DFT results

Compound & Symmetry & Case & Theory & Remark & Isotropic ²⁷Al hyperfine coupling a [MHz] & Axial ²⁷Al hyperfine coupling b (A∥ = a + 2b) [MHz] \\
\hline
wurtzite AlN & P63mc & C on N's site next to S on N's site, charge +1, spin 1/2, about Cs symmetry, nucleus: Al with 3 N at 1.88 to 1.90 Å and 1 C at 1.94 Å, 1.94 Å from the atom with the most spin, mean of 2 alike & DD-PBE0 on HSE06 geometries & the isotropic part lacks core polarization & -26.9 & 0.43 \\